Calculations on the reaction O-[C5H13O2Si]* + MoCl5 → O-MoCl4* + [C5H13O2Si]Cl at a full inhibitor layer of trimethoxy(propyl)silane (bound by Si(nPr)(OMe)3 + H* → SiC5H13O2* + CH4O; 2.8 per nm²) on a-SiO2 (4.1 OH/nm²) (1.45 nm² periodic slab model) with HSE06-D3(BJ)//r2SCAN+rVV10 (remark: not checked against measurements; one patch of a glass that a learned potential made; the separated products may be too high; the slab has a lower form) yield a reaction energy (from the separated reactants to the separated products) of -0.36 eV.